When the reaction CH3NH* → CH2NH* + H* on Ru(0001) is calculated with harmonic transition-state theory on RPBE//rev-vdW-DF2, the log10 of the forward rate coefficient in s⁻¹ at 200 °C is 7.2, the log10 of the forward rate coefficient in s⁻¹ at 300 °C is 8.1, the log10 of the forward rate coefficient in s⁻¹ at 400 °C is 8.8 and the log10 kb (s⁻¹ per site, unit coverages) at 300 °C is 6.8.